Q: What does HSEsol give for monoclinic Au1 Zn5 (001) [P2₁/m] (11.3 Å thick film) (remark: doubtful)?
A: The density of states within about 0.2 eV of the Fermi energy is 0.236 states/eV per atom.

Q: What does r²SCAN+D3(BJ)-ATM give for a neutral Hᵢ center in monoclinic C1 N1 Ta4 [C2/m] (periodic cell with 36 atoms)?
A: The density of states within about 0.4 eV of the Fermi energy is 0.361 states/eV per atom.